one-shot HSE06 on r2SCAN+rVV10 orbitals and geometries run on freestanding ZrO2 membrane with (010) faces and 2 cation layers, derived from the polar oIII polymorph (Pca2_1), P ∥ c, 2 H2O(ads) per face, 27 Å² cell (remark: not checked against measurements; sensitive to the arrangement of H; the k-mesh can miss a band edge) finished: bulk-referenced electron affinity (average of the two surfaces) = 2.14 eV
HSE06 on r2SCAN+rVV10 geometries run on a free-standing (110) film of 6 cation layers cut from tetragonal (P42/nmc) HfO2, indexed on a 3.6 × 3.6 × 5.2 Å cell, bare, held to its symmetry (remark: not checked against measurements; keeps its phase only while its symmetry is held; the k-mesh can miss a band edge) finished: bulk-referenced electron affinity (average of the two surfaces) = 2.80 eV
one-shot HSE06 on r2SCAN+rVV10 orbitals and geometries run on a free-standing (-101) film of 8 cation layers cut from monoclinic (P21/c) Hf0.5Zr0.5O2, Hf and Zr in alternate planes, 1×2 cell, bare (remark: not checked against measurements; the k-mesh can miss a band edge) finished: bulk-referenced electron affinity (average of the two surfaces) = 1.98 eV